CdTa2O6 in #12; DFT (PBEsol); mass density: 7.891 g/cm³; mean distance to the closest neighbouring atom: 1.920 angstrom; a: 9.981 angstrom; b-axis lattice constant: 3.791 angstrom; length of lattice vector c: 7.059 angstrom; lattice angle β of the conventional cell: 116.0 °
AgTe in #216; PBE+D3(BJ) (remark: without LO-TO splitting); highest Γ-point phonon frequency: 152 cm-1
Na2Al2SiPb in P4mm; revPBE (remark: doubtful: it includes the strain energy of another functional's geometry); enthalpy of formation: -0.04 eV per atom
ordered W0.75Mo0.25B2 in #156; rSCAN; density of states N(E) averaged over approximately EF ± 0.4 eV: 0.270 states/eV per atom
MnNbGa2 in Pmn21; DFT (PBEsol) (remark: not the ground state); atomic volume: 14.5 Å³/atom
Ti2TaCo6Pt3 in #25; DFT-LDA; atomic volume: 12.2 Å³/atom
Bi2O2Te in I4/mmm; PBE+D3(BJ); density of states N(E) averaged over approximately EF ± 0.2 eV: 0.040 states/eV per atom; isotropic shear modulus μ (Hill approximation): 39.45 GPa; isotropic Young's modulus in the Voigt–Reuss–Hill (VRH) scheme: 101.1 GPa; elastic modulus C11: 143.3 GPa; elastic modulus C12: 69.66 GPa; elastic modulus C13: 46.14 GPa
WSSe in #6; PBE+D3(BJ) (remark: doubtful); static dielectric constant ε0: 12.5
Ru7Co in Pmmm; DFT (PBE); longest Co bond length in the first coordination shell: 2.683 angstrom
ordered Ta0.8Nb0.2C in #166; DFT (PBE); density of states N(E) averaged over approximately EF ± 0.2 eV: 0.355 states/eV per atom
KCrSSe in #160; PET-OMat-S (machine-learned potential); atomic volume: 22.3 Å³/atom
ordered Sn0.25Si0.75 in #42, uniaxial strain ∥ [001]: +3%; GFN1-xTB (tight binding) (remark: without LO-TO splitting); highest Γ-point phonon frequency: 471 cm-1